Al(N(CH₃)₂)F* ⟶ AlF* + N(CH₃)₂* over the Al termination of D023-type ZrAl₃(110) by rev-vdW-DF2 → Al-N distance in the transition state (breaking bond) 2.98 Å, magnitude of the transition state's imaginary frequency (rigid slab) 138 cm-1, net Bader charge on the adsorbate in the transition state -0.93 e, zero-point correction to the forward barrier -0.04 eV
Al(N(CH₃)₂)Cl* → AlCl* + N(CH₃)₂* on the Al-terminated NiAl(100) surface by rev-vdW-DF2 → Al-N distance in the transition state (breaking bond) 2.99 Å, magnitude of the transition state's imaginary frequency (rigid slab) 141 cm-1, net Bader charge on the adsorbate in the transition state -1.15 e, zero-point correction to the forward barrier -0.06 eV